formula & case & method & remark & forward Eb with the local minimum just ahead of the TS on the path as initial state [eV] & reverse barrier from the local minimum just after the transition state [eV] \\
\hline
dissociation step *CNH → *NH + *C on the (10-11) facet of Ru & - & non-spin-polarized r2SCAN+rVV10//rev-vdW-DF2 in VASP & the same calculation in rev-vdW-DF2 missed its lab check; these minima needn't be the lowest & 0.634 & 1.016 \\
elementary step H2O* + * → OH* + H* on Cu(111) & - & non-spin-polarized r2SCAN+rVV10//rev-vdW-DF2 & the same calculation in rev-vdW-DF2 missed its lab check; these minima needn't be the lowest & 1.175 & 1.312 \\
elementary step NH3* + * → NH2* + H* on Ir(211) & - & non-spin-polarized r2SCAN+rVV10//rev-vdW-DF2 in VASP & the same calculation in rev-vdW-DF2 missed its lab check; these minima needn't be the lowest & 0.897 & 1.569 \\
reaction CCCC* → CCC* + C* on NiSi(111) & - & non-spin-polarized r2SCAN+rVV10//rev-vdW-DF2 in VASP & the same calculation in rev-vdW-DF2 missed its lab check; these minima needn't be the lowest & 0.786 & -0.015 \\
the reaction CH2CHCH* → CHCHCH* + H* on Mo(110) & - & non-spin-polarized r2SCAN+rVV10//rev-vdW-DF2 in VASP & the same calculation in rev-vdW-DF2 missed its lab check; these minima needn't be the lowest & 0.348 & 0.731 \\
reaction Si2* → 2 Si* on NbSi2(10-12) & - & non-spin-polarized r2SCAN+rVV10//rev-vdW-DF2 in VASP & the same calculation in rev-vdW-DF2 missed its lab check; these minima needn't be the lowest & 0.369 & 0.245 \\
reaction HI* + O* → OH* + I* on TaSi2(10-12) & - & non-spin-polarized r2SCAN+rVV10//rev-vdW-DF2 in VASP & the same calculation in rev-vdW-DF2 missed its lab check; these minima needn't be the lowest & 0.083 & 0.441 \\
elementary step CH2CO* + * → CH2C* + O* on Rh(111) & - & non-spin-polarized r2SCAN+rVV10//rev-vdW-DF2 in VASP & the same calculation in rev-vdW-DF2 missed its lab check; these minima needn't be the lowest & 1.394 & 1.435 \\
reaction Si3H8* + F* → SiH3SiH2SiH2* + HF* on IrSi(011) & - & non-spin-polarized r2SCAN+rVV10//rev-vdW-DF2 & the same calculation in rev-vdW-DF2 missed its lab check; these minima needn't be the lowest & 1.667 & 0.707 \\
splitting of AlCl2* into AlCl* and Cl* on the NiAl(110) facet & - & non-spin-polarized r2SCAN+rVV10//rev-vdW-DF2 in VASP & the same calculation in rev-vdW-DF2 missed its lab check; these minima needn't be the lowest & 0.425 & 0.014 \\
reaction MoOCl4* + Si* → MoOCl3* + SiCl* on Mo5Si3(110) & - & non-spin-polarized r2SCAN+rVV10//rev-vdW-DF2 & the same calculation in rev-vdW-DF2 missed its lab check; these minima needn't be the lowest & 0.236 & 0.436 \\
reaction CH2C* → CH2* + C* on MnP-type RhSi(011) & - & non-spin-polarized r2SCAN+rVV10//rev-vdW-DF2 & the same calculation in rev-vdW-DF2 missed its lab check; these minima needn't be the lowest & 1.450 & 0.190 \\
splitting of CH3CH* into CH3C* and H* on the Al3Ta(110) facet & - & non-spin-polarized r2SCAN+rVV10//rev-vdW-DF2 in VASP & the same calculation in rev-vdW-DF2 missed its lab check; these minima needn't be the lowest & 0.572 & 0.200 \\
reaction SiH2OCH(CH3)2* → CH3CH(CH3)O* + SiH2* on C54-TiSi2(131) & - & non-spin-polarized r2SCAN+rVV10//rev-vdW-DF2 in VASP & the same calculation in rev-vdW-DF2 missed its lab check; these minima needn't be the lowest & 0.262 & 0.408 \\
reaction cyclo[CH2CH2CH2CH2CH]* → cyclo[CH2CH2CH2CHCH]* + H* on ZrSi2(021) & - & non-spin-polarized r2SCAN+rVV10//rev-vdW-DF2 & the same calculation in rev-vdW-DF2 missed its lab check; these minima needn't be the lowest & 1.395 & 0.414 \\
the reaction TiH(NH2)F* → Ti(NH2)F* + H* on TiN(100) & - & non-spin-polarized r2SCAN+rVV10//rev-vdW-DF2 & the same calculation in rev-vdW-DF2 missed its lab check; these minima needn't be the lowest & 1.147 & 0.429 \\
reaction AlH(CH3)2Cl* + Rh(CO)2* → Al(CH3)2Cl* + RhH(CO)2* on RhAl(110) & - & non-spin-polarized r2SCAN+rVV10//rev-vdW-DF2 in VASP & the same calculation in rev-vdW-DF2 missed its lab check; these minima needn't be the lowest & 0.597 & 0.587 \\
the reaction CH3CHCH2* → CH2CHCH2* + H* on CoSi2(110) & - & non-spin-polarized r2SCAN+rVV10//rev-vdW-DF2 in VASP & the same calculation in rev-vdW-DF2 missed its lab check; these minima needn't be the lowest & 0.114 & 0.221 \\
the reaction ring-C6* → chain-C6* on δ-Ni2Si(100) & chain-C6: a chain of bare carbon atoms, ring-C6: a ring of bare carbon atoms & non-spin-polarized r2SCAN+rVV10//rev-vdW-DF2 & the same calculation in rev-vdW-DF2 missed its lab check; these minima needn't be the lowest & 0.261 & 0.827 \\
splitting of Al(CH3)2Cl2* into Al(CH3)2Cl* and Cl* on the Al3Sc(111) facet & - & non-spin-polarized r2SCAN+rVV10//rev-vdW-DF2 & the same calculation in rev-vdW-DF2 missed its lab check; these minima needn't be the lowest & 0.120 & 0.412 \\
the reaction CNH2* → CNH* + H* on hexagonal MoSi2(10-11) & - & non-spin-polarized r2SCAN+rVV10//rev-vdW-DF2 & the same calculation in rev-vdW-DF2 missed its lab check; these minima needn't be the lowest & 1.086 & 0.119 \\
reaction CH3N* → CH2N* + H* on tetragonal WSi2(112) & - & non-spin-polarized r2SCAN+rVV10//rev-vdW-DF2 in VASP & the same calculation in rev-vdW-DF2 missed its lab check; these minima needn't be the lowest & 1.326 & 0.653 \\
the reaction MoF2* → MoF* + F* on β-Mo2N(001) & - & non-spin-polarized r2SCAN+rVV10//rev-vdW-DF2 & the same calculation in rev-vdW-DF2 missed its lab check; these minima needn't be the lowest & 0.376 & -0.006 \\
reaction HF* → F* + H* on IrAl(110) & - & non-spin-polarized r2SCAN+rVV10//rev-vdW-DF2 & the same calculation in rev-vdW-DF2 missed its lab check; these minima needn't be the lowest & 0.018 & 1.115 \\